- sapphire (Al$_{2}$O$_{3}$), Zn$_\text{Al}$–Zr$_\text{Al}$ center, charge state +1, total spin 1/2, approximate point group C1: DD-PBE0 on HSE06 geometries integrated spin density summed over all Al sites -0.02 electrons, integrated spin density summed over all O sites 1.00 electrons, integrated spin density summed over all Zn sites 0.02 electrons, integrated spin density summed over all Zr sites 0.00 electrons